First-principles data

| formula | space group | method | calculated bandgap energy [eV] |
|---|---|---|---|
| SrCaS2 | P4/mmm | evGW0 | 4.67 |